First-principles data

When C20H28F2O4 (space group P2_1/c, no. 14) is calculated with rVV10, the bulk modulus is 14 GPa.
We ran MACE-MPA-0 (machine-learned potential) on AgSmS2 (space group R-3m, no. 166) and found that its bulk modulus is 57 GPa.